We ran DFT-r2SCAN on SnPbCd2SeTe3 (space group Pm) and found that its hole conductivity effective mass (directional harmonic mean) is 0.661 m_e, its highest phonon frequency at q = 0 for the cell used in the calculation is 167.2 cm⁻¹ and its mixing enthalpy with respect to Pm Pb₂Cd₂SeTe₃ and Pm Sn₂Cd₂SeTe₃ is -4.000 meV atom⁻¹.

We ran EAM (force field) on Al₇Ag₂ (space group P3̄1m) and found that its elastic stiffness constant C44 is 25.14 GPa, its Poisson's ratio (Voigt–Reuss–Hill average) is 0.367, its aggregate compressional wave velocity V_P is 5.410 km/s, its polycrystalline transverse sound velocity is 2.477 km/s and its θ_D from elastic constants is 325.4 K.

When CaGe₃S₄ (space group Pm) (-2.4% biaxial strain in the (010) plane) is calculated with rVV10, the distance from Ge to its farthest first-shell neighbor is 3.082 Å and the relative change in the (010) interplanar spacing is 1.433 %.

When CdBe₂Mg₃Te₆ (space group Cm) is calculated with optPBE-vdW, the formation enthalpy is -0.63 eV/atom.

We ran DFT-r2SCAN on HfBi₂CaO₆ (space group R3) (at 6 GPa) (remark: without LO-TO splitting) and found that its highest optical phonon frequency at Γ is 686 cm⁻¹.

When SnCoTa (space group F4̄3m) (on the lattice of VCoSn) is calculated with DFT-r2SCAN, the calculated band gap is 1.26 eV.

When ordered MgIn₀.₇₅Ga₀.₂₅ (space group P4/mmm) is calculated with HSE03, the calculated band gap is 0.00 eV.

We ran DFT-r2SCAN on Fe₂Na₂OSe₂ (space group I4/mmm) and found that its total magnetic moment per atom is 1.14 μB per atom.